DFT results

| compound | case | functional | remark | result |
|---|---|---|---|---|
| Si(100)-(2×1), with one OH and one H on each dimer, and every OH on the same side of the row | C atom (in C6H19AlN3; bonded to 3 H and N; C-N 1.48 Å; one of 2 alike) of reacted Al(NMe2)3 (turned into C6H19AlN3 (with H from the slab, on O)), coverage 0.85 per nm² | r2SCAN+rVV10 | the surface is metastable, as it has a lower form; other products may be lower | d_C-H 1.09 Å; height relative to the topmost heavy atom of the surface before adsorption 1.7 Å |
| reconstructed m-HfO2(001) (initially bare) with 8.5 O→S substitutions per nm² | recoil ejection of HfS4 from the surface, collective kick of the HfS4 unit (shared ligands in) along the surface normal, outward, 2 Hf–O and 7 S–Hf bonds to the surface, Hf at −1.38 Å relative to the highest atom, 1.06 nm² cell, 0 K | r²SCAN | not checked against measurements | unrelaxed removal energy of neutral HfS4 (all atoms fixed) 20.45 eV |
| gas-phase silylation SiH(N(CH3)2)3 + Si2H6 → CH3N(CH3)SiH(SiH3)N(CH3)CH3 + SiH3N(CH3)2 | - | transition-state theory with Eckart tunneling on ωB97M-V//ωB97X-D3(BJ) | not checked against measurements | log10 of the reaction efficiency k/k_coll at 100 °C in the high-pressure limit -30.2; log10 of the reaction efficiency k/k_coll at 200 °C in the high-pressure limit -25.3; log10 of the reaction efficiency k/k_coll at 300 °C in the high-pressure limit -22.1; log10 of the reaction efficiency k/k_coll at 400 °C in the high-pressure limit -19.8 |
| zinc(II) oxide (ZnO) | Ag–Si defect pair (AgZn–SiZn), charge +2, spin 1/2, about C1 symmetry, nucleus: O with 3 Zn at 1.95 to 2.00 Å and 1 Ag at 2.13 Å, 2.13 Å from the atom with the most spin | HSE | - | PAW-sphere p spin population of the atom 0.214 electrons |